Calculated properties

- TaRh₂Ru intermetallic (space group #123): DFT (r2SCAN) resistivity from phonons at 300 K (in the basal plane) 11.20 μΩ cm, resistivity from phonons at 300 K (along c) 9.145 μΩ cm, electron-phonon coupling constant λ 0.392, electrons' mean free path at 300 K 9.247 nm
- magnesium zinc sulfide (Mg₃Zn₅S₈) (space group #156): r2SCANh calculated smallest direct gap 3.555 eV